Calculated properties

Compound & Space group & System & Functional & Remark & Result \\
\hline
pristine TiN(100) & - & surface Ti atom (bonded to 5 N, and to Al of the adsorbate; 0.1 Å below the adsorbate-free surface's top heavy atom) beside the adsorbed product of the step AlEt3 → AlEt2* + Et*, coverage = 0.86/nm2 & r²SCAN on r²SCAN+rVV10 geometries & the product may have lower forms & Bader charge of Ti (ground state) 1.60 e; Bader charge of Ti (with the core hole, counting its charge) 1.21 e \\
AuAl2 & Fm-3m & Ti migration by the vacancy mechanism, on Al's site, paired with a vacancy of Al & r2SCAN meta-GGA & - & Bader charge of Ti (at the transition state) 1.51 e; magnetic moment of Ti (at the transition state) 0 μB; relaxation volume (at the transition state) 3.7 Å³; shortest Ti-Au distance (at the transition state) 2.60 Å; shortest Ti-Al distance (at the transition state) 3.02 Å \\
substitutional Ti on the Hf site in amorphous Hf41Si11N48 & - & mean across local environments, one per site & r2SCAN meta-GGA & a learned potential made the glass & Bader charge of Ti 1.69 e; Bader volume of Ti 9.9 Å³; magnetic moment of Ti 0 μB; distance from Ti to its nearest atom 2.01 Å \\
bare C54-TiSi2(001) & - & surface Ti atom (bonded to 8 Si, and to F of the adsorbate; level with the adsorbate-free surface's top heavy atom) beside intact adsorbed CH3F, coverage 0.64 per nm² & r²SCAN on r²SCAN+rVV10 geometries & the thin slab distorts; the surface is metastable, as it has a lower form & Bader charge of Ti (ground state) 1.30 e; Bader charge of Ti (with the core hole, counting its charge) 0.91 e \\